Computed values

low-cristobalite SiO2(101) carrying 4.9 single (Q³) SiOH groups per 100 Å², reaction O-SiH2I* + H → O-SiH2* + HI (ligand's removal by a hydrogen atom; following O-H* + SiH2I2 → O-SiH2I* + HI; the grafted Si is bonded to one O of the surface), computational cell spanning 1.63 nm^2; r2SCAN+rVV10; zero-point energy correction to the reaction energy (separated reactants to separated products): 0.07 eV
H-terminated Si(100)-(2×1), one H per dimer atom, etch step (*Si)2(*SiH)SiH + Br2(g) → (*Si)2(*SiH)SiBr + HBr(g) (Br2 replacing H), in-plane supercell area: 1.18 nm2; r2SCAN+rVV10 (remark: other bonds change too); zero-point energy correction to the reaction energy, from separated reactants to separated products: -0.04 eV
hydroxylated monoclinic HfO2(001), with 7.6 bridging OH per nm², reaction O-H* + WF6 → O-WF5* + HF (first ligand exchange), computational cell spanning 1.06 nm^2; r2SCAN+rVV10 (remark: other bonds change too); zero-point energy correction to the reaction energy (separated reactants to separated products): -0.05 eV
unmodified α-Al2O3(0001) surface, etch step HF(g) → F (on 1 Al) + H (on 1 O) (HF splitting its H-F bond, starting over Al and O), in-plane supercell area: 1.37 nm2; r2SCAN+rVV10; zero-point contribution to the reaction energy, referenced to the separated reactants and taken to the product: 0.12 eV
Ir(111) bearing 1.0 terrace O per nm², etch step *IrO + *O → IrO2(g) (the Ir is an adatom, and takes O from the terrace), in-plane supercell area: 1.02 nm2; r2SCAN+rVV10 (remark: the open-shell product is less sure); zero-point correction to the reaction energy to the separated products: -0.04 eV
(010) surface of fluorinated β-Ga2O3, 11.6 F atoms/nm², ligand transfer F* + Si(CH3)4 → CH3* + SiF(CH3)3, which hands CH3 to a top Ga atom (originally bonded to 3 F and 2 O), in-plane supercell area: 1.37 nm2; r2SCAN+rVV10 (remark: the product has a lower form; the surface is metastable, as it has a lower form); zero-point energy correction to the reaction energy, from separated reactants to separated products: 0.01 eV
Pt(111) bearing 0.9 terrace F per nm², etch step *PtF4 + *F → PtF5(g) (the Pt is an adatom, and takes F from the terrace), in-plane supercell area: 1.07 nm2; r2SCAN+rVV10 (remark: its electronic state is in doubt; the initial surface has a lower form; the open-shell product is less sure); zero-point correction to the reaction energy to the separated products: 0.01 eV
otherwise H-covered 4H-SiC(0001) with bilayer steps, reaction SiHCl(g) → SiHCl* (addition to dangling bonds; the Si atom bridges the two sites) at an atom of a step's edge and a top atom bonded to it (bare C and bare Si), 2.62 nm² cell; r2SCAN+rVV10; ΔE_ZPE of the product state, referenced to the separated reactants: 0.12 eV
InGaZnO4 with an amorphous structure, reaction Zn-O + H2O → Zn-OH + H-O of one molecule with one Zn-O bond, at a representative 1.98 Å Zn–O bond, attacked Zn coordinated by 4 O, leaving O by 3 Zn and 1 In at 86°, 109° and 114° to the bond; r2SCAN+rVV10 (remark: a learned potential made the glass; other bonds change too; the molecule falls apart with no barrier; includes a lasting rearrangement of the glass); zero-point contribution to the energy of reaction (referenced to the isolated molecule and pristine glass): 0.11 eV
bare Co(0001), etch step ClF3(g) → Cl (on 3 Co) + 3 F (each on 3 Co) (ClF3 breaking its Cl-F bond), 0.84 nm² cell; r2SCAN+rVV10; zero-point contribution to the reaction energy, referenced to the separated reactants and taken to the product: 0.01 eV
bare bixbyite In2O3(111), ligand transfer O* + TiF4 → O-TiF3* + F*, which hands F to a top In atom (originally bonded to 5 O), 1.78 nm² cell; r2SCAN+rVV10 (remark: the ligand ends on another atom); zero-point contribution to the reaction energy, referenced to the separated reactants and taken to the product: 0.01 eV
H-covered Ge(110), reaction SiH2(g) + H* → SiH3* (insertion in a surface bond) at a surface Ge atom, 1.36 nm² cell; r2SCAN+rVV10 (remark: a structure isn't fully relaxed); ΔE_ZPE of the product state, referenced to the separated reactants: 0.16 eV
clean Si(001)-(2×1) surface, reaction H2O(g) → OH* + H* (dissociative adsorption) at neighbouring atoms of two dimers in one row (bare Ge and bare Ge), 2.36 nm² simulation cell; r2SCAN+rVV10 (remark: a state with two lone dangling bonds may have a lower, spin-polarized form); ΔE_ZPE of the product state, referenced to the separated reactants: 0.00 eV
uncovered Ru(0001) surface, reaction CoCp(CO)2 → Co(C5H5)(CO)* + CO* (dissociative adsorption), 1.01 nm² simulation cell; r2SCAN+rVV10; ΔE_ZPE of the product state, referenced to the separated reactants: -0.05 eV
clean AlN(0001) with N adatoms, reaction 2 N (adatoms) → N2(g) (desorption of a group V dimer) at two adatoms in neighbouring hollows (bare N and bare N), not counting the cost of moving one adatom there from the 2×2 pattern, 1.00 nm² cell; r2SCAN+rVV10; zero-point energy correction to the reaction energy to the separated products: -0.15 eV
amorphous Si3N4 surface terminated with 4.3 NH2 and 4.3 NH per nm², etch step (*N)3Si(NH2) + HF(g) + HF(g) → (*N)2SiF(NH2) + *NH + HF(g) (HF breaking the Si-N back bond, with a second HF as the proton's relay), Si site with initial Si-N bond lengths of 1.72, 1.75, 1.77 and 1.77 Å, cleavage of the 1.77 Å bond, 1.16 nm² surface cell; r2SCAN+rVV10 (remark: its edge-sharing tetrahedra may be unusually reactive; one patch of a glass that a learned potential made; one site of one small amorphous model; the surface is metastable, as it has a lower form); zero-point energy correction to the reaction energy from separated reactants to separated products: 0.13 eV
clean Si(001)-2×1 at an in-plane strain of −3.0%, reaction Al (adatom) + Si (top layer) → Al (top layer) + Si (adatom) (an adatom's exchange into the top layer), 2.22 nm² simulation cell; r2SCAN+rVV10; zero-point vibrational energy (ZPVE) correction to the reaction energy: 0.00 eV
GaN (10-10) surface, otherwise clean, reaction Al(CH3)2* → AlCH3* + CH3* (decomposition of an adsorbed fragment; the group's CH3 moves to a surface Ga atom that is three or more bonds from its site, and its Al atom bonds to a surface N atom that is two bonds from its site) at two bonded surface atoms (Ga-H and N-Al(CH3)2), 1.32 nm² simulation cell; r2SCAN+rVV10; zero-point vibrational energy (ZPVE) correction to the reaction energy: 0.01 eV
bare wurtzite ZnO(10-10), etch step *Zn + *OH + HCl(g) → *Zn-Cl + H2O(g) (HCl turning OH into H2O; once the site has reacted with 1 HCl), 1.34 nm² cell; r2SCAN+rVV10; zero-point energy correction to the reaction energy from separated reactants to separated products: 0.04 eV
amorphous SiBCN network in which 8% of the atoms are hydrogen (simulation cell Si28B24N54C8H10), reaction Si-N + HF → Si-F + H-N of one molecule with one Si-N bond, a single 1.67 Å bond taken as typical, Si under attack has 3 Si–N and 1 Si–C bonds, leaving N bridges 3 Si with angles of 124° and 140° to the attacked bond; r2SCAN+rVV10 (remark: the glass is a bond-switching model; other bonds change too; this glass's gap and easiest reactions may be those of defects; the molecule falls apart with no barrier; the attacked bond doesn't fully break); zero-point contribution to the energy of reaction (referenced to the isolated molecule and pristine glass): 0.14 eV
unpassivated MgO(100) surface, etch step HCl(g) → Cl (on 1 Mg) + H (on 1 O) (HCl splitting its H-Cl bond, starting over Mg and O), lateral cell size: 1.41 nm²; r2SCAN+rVV10; vibrational zero-point correction to the product energy with respect to the infinitely separated reactants: 0.12 eV
amorphous Si2N2O, reaction Si-O + HCl → Si-Cl + H-O of one molecule with one Si-O bond, at one 1.63 Å bond picked as typical, with the attacked Si bonded to 2 O and 2 N, and the leaving O to 2 Si at an angle of 135° to the bond; r2SCAN+rVV10 (remark: a learned potential made the glass; the molecule splits at another bond first); zero-point contribution to the energy of reaction (referenced to the isolated molecule and pristine glass): 0.15 eV